PBEsol gives the (100) surface of LaRhSn2 (Cmcm) (9.0 Å film) a work function φ of 3.81 eV.
rev-vdW-DF2 predicts that Zr2SnTiTe8 (C2/m) has a D(E) averaged from about 0.4 eV below to about 0.4 eV above EF of 0.488 states/eV per atom and a Zr3TiTe8–Sn3TiTe8 mixing energy (R-3m endmembers as reference) of 29.29 meV per atom.